Computed values

C₄H₁₂F₄O₂Se₂Sn₂ in P1̄, under 2 GPa
functional: r²SCAN+D3(BJ)-ATM
CBM effective mass: 1.26 mₑ

Cs2H2Te in C2/c, +1% biaxial strain in the (010) plane
functional: r²SCAN+rVV10
CBM effective mass: 0.58 mₑ

BiFeO3 in P4mm, +1.5% uniaxial strain along [100]
functional: r²SCAN+rVV10
CBM effective mass: 0.34 mₑ

SnIn₂ZnO₆ in R3
functional: DFT-LDA
CBM effective mass: 0.17 mₑ

Al₄In₂As₅Sb in P3m1, -0.5% (0001) biaxial strain
functional: DFT (r2SCAN)
CBM effective mass: 0.10 mₑ

Mn2GeI6 in P-31m
functional: rev-vdW-DF2
remark: doubtful
CBM effective mass: 2.90 mₑ

SnBa₂Te₃ in C2/c, -1.5% (001) biaxial strain
functional: DFT (PBEsol)
remark: doubtful
CBM effective mass: 0.52 mₑ

Cd₅SeTe₄ in I4̄
functional: r²SCAN+D3(BJ)
CBM effective mass: 0.09 mₑ

TaKO₃ in Cmmm
functional: N12-SX
CBM effective mass: 0.49 mₑ
observed: TaKO3 (perovskite, Pm-3m): electron mass 0.69 m_e

Xe in P6₃/mmc, under 3 GPa
functional: HSE06+D3
CBM effective mass: 0.32 mₑ

InAlGa₄Sc₂O₁₂ in C2
functional: optB86b-vdW
CBM effective mass: 0.34 mₑ

CdMnSe2 in Cm, +1.6% biaxial strain in the (001) plane
functional: DFT-LDA
CBM effective mass: 0.12 mₑ